{"formula": "SiGeCl4", "sg": "Pmn21", "xc": "HSE06+D3", "mean Ge–neighbor distance (2 nearest neighbors) [Å]": 2.145}